{"compound": "VTaO₄ (vanadium tantalum oxide)", "space_group": "Cmmm", "system": "(100) facet, 9.9 Å film", "method": "PBE", "electron work function [eV]": 4.23}